Simulation summary

At the r²SCAN level, Eu2Ir2I (No. 187) shows a {0001} Wulff area fraction of 47 %.